Calculated properties

| crystal | space group | case | functional | remark | result |
|---|---|---|---|---|---|
| SiO2/4H-SiC stack with (0001) and (000-1) interfaces (model 3) | - | added F atom (bonded to 1 C at 1.43 Å; 0.7 Å into the amorphous SiO2 from the interface at the C face (000-1) of 4H-SiC) at a C dangling bond (backed by three Si) with added F (charge 0; at the interface at the C face (000-1) of 4H-SiC) in a stack | HSE06 | one small model of the interface | q_F (IAO, ground state) -0.33 e |
| EtCOOH adsorbed on Si(100)-(2×1), with one H on each dimer atom | - | molecularly adsorbed at 0.85 per nm² | r2SCAN+rVV10 | at best metastable, as a reacted form is lower in r2SCAN+rVV10 | minimum nonbonded H(ads)···H(surf) distance 2.11 angstrom; largest Δr(C–O) upon adsorption -0.010 angstrom |
| the gas-phase dissociation InCl2(NEtMe)⁻ → InCl(NEtMe)⁻ + Cl | - | - | ωB97M-V//ωB97X-D3(BJ) | not checked against measurements | energy of dissociation at 0 K 3.03 eV |
| alpha-aluminium oxide | - | Sc-on-Al substitution (Sc_Al), uncharged | HSE06 | - | minimum principal value of the onsite force-constant tensor Φii of the scandium atom 21.0 eV/Å²; Sc self-force constant in the principal direction of intermediate stiffness 27.1 eV/Å²; on-site spring constant k_max of scandium in the direction of greatest stiffness 27.1 eV/Å² |
| low-density a-InGaZnO4 (ρ = 5.53 g/cm³) | - | O atom (bonded to 1 In, 1 Ga and 2 Zn at 1.91 to 2.23 Å), non-defective cell, melt-quench realization 4 | HSE06 on r2SCAN geometries | such values missed their lab check; a learned potential made the glass | C_Q(¹⁷O) 1.81 MHz |
| bare Pnma-NiSi(010) (shortest cell edge along b) | - | C atom (bonded to 2 C and F; one of 2 alike) of intact adsorbed hexafluorobutadiene, θ = 0.89 nm⁻² | r2SCAN ΔSCF on r2SCAN+rVV10 geometries | not checked against measurements; the thin slab distorts; the surface is metastable, as it has a lower form; at best metastable, as a reacted form is lower | core-level C 1s binding-energy shift (relative to C bonded to 2 C and F in gaseous C4F6, after adding the adsorbate-free surface's work function) -2.94 eV; initial-state part of the C 1s shift (relative to C bonded to 2 C and F in gaseous C4F6, after adding the adsorbate-free surface's work function) -0.24 eV; final-state (screening) part of the C 1s shift (relative to C bonded to 2 C and F in gaseous C4F6, after adding the adsorbate-free surface's work function) -2.70 eV |
| SiMe3Cl adsorbed on hydroxylated monoclinic HfO2(-111), with 2.3 terminal OH, 2.3 bridging OH and 2.3 H2O per nm² | - | coverage 0.76 per nm², intact | rev-vdW-DF2//r2SCAN+rVV10 | not checked against measurements | adsorption energy (negative if bound) -0.55 eV |
| reaction RhO(cod)* → Rh(cod)* + O* on Rh(111) | - | cod: 1,5-cyclooctadiene | RPBE//rev-vdW-DF2 | this method puts whole depositions too far uphill | ΔE_rxn (species adsorbed separately) -0.20 eV |
| hexagonal La2O3 | P-3m1 | Y on La's site, in its lowest form at each charge | HSE06 | the supercell may bias an open shell's anisotropy; not checked against measurements | lowest diagonal component of the elastic dipole tensor in its principal axes, for charge state -1 and a Fermi level at the valence band edge (positive if it swells the crystal) -3.1 eV; second-largest principal value of the elastic dipole tensor Pij at q = -1 with the Fermi level at the valence band edge (positive sign for expansion) -1.5 eV; most positive principal value of the elastic dipole tensor for charge state -1, Fermi level pinned at the VBM (positive for an expansive defect) -1.1 eV |
| LaPdSb2 | P4/nmm, No. 129 | r2SCAN-relaxed structure | LAK | without dispersion, so weakly bound layers or chains may lie too far apart | average Fermi velocity 5.23 ×10⁵ m/s |
| adlayer of CoCp on Co/Si-terminated CoSi2(110) | - | A = 1.21 nm² | rev-vdW-DF2 | not checked against measurements; lies above a mixture of thinner and denser layers in rev-vdW-DF2 | adsorbate formation energy averaged over the layer, 4.1 nm⁻², with chemical potentials set by Co(s), CH4(g) and H2(g) 5.31 eV |
| cubic strontium titanium oxide | - | B-on-Ti substitution (B_Ti) | HSE06 | - | closest boron–oxygen distance, charge state +3 1.42 angstrom; B off-site displacement, q = +3 0.93 angstrom; closest boron–oxygen distance, charge state -1 1.38 angstrom; B off-site displacement, q = -1 1.03 angstrom |